Calculated properties

Q: What does SCAN give for the point defect W<sub>Mo</sub> (site 1 of 3) in TiMoN<sub>2</sub> (No. 174) (1/9 substitution) (remark: doubtful)?
A: The N(E) within ~0.4 eV of E<sub>F</sub> is 0.202 states/eV per atom.

Task: estimate the PBEsol result for the (11-20) surface plane of Ge<sub>7</sub>C (No. 156) (3.8 Å thick film).
Answer: E<sub>vac</sub> − E<sub>VBM</sub> 4.8 eV

Q: What does optB88-vdW give for the neutral point defect Cu<sub>Ag</sub> in Ta<sub>2</sub>AgCu<sub>3</sub> (No. 156) (24-atom supercell, elemental reference states) (remark: doubtful: it includes the strain energy of another functional's geometry)?
A: The formation energy E<sub>f</sub> is -0.3 eV.

Task: estimate the PET-OMAD-S+D3(BJ) (machine-learned potential) result for MgZn<sub>3</sub>S<sub>2</sub>Te<sub>2</sub> (No. 156).
Answer: mean atomic volume 24 Å^3/atom

Task: estimate the SevenNet-0 (machine-learned potential) result for Sb substituting for Ge in WMoGe2Si2 (Cmmm) (1 in 12).
Answer: substitution energy 1.1 eV

Q: What does PBE give for In3PAs2 (Imm2) (remark: doubtful)?
A: The Hill shear modulus is 25.44 GPa, the Young's modulus (Voigt–Reuss–Hill average) is 65.59 GPa, the Poisson's ratio (Voigt–Reuss–Hill average) is 0.289, the Vickers hardness H<sub>V</sub> from an empirical formula is 3.841 GPa, the v<sub>L</sub> (polycrystal) is 4.102 km s⁻¹ and the isotropic aggregate V<sub>S</sub> is 2.234 km s⁻¹.

Task: estimate the PBE result for chalcopyrite copper thiogallate (No. 122).
Answer: ΔE<sub>f</sub> -0.6 eV atom⁻¹

Q: What does HSE06@PBE give for CuPt-ordered GaAlAs2 (R3m)?
A: The theoretical min. direct gap is 1.629 eV.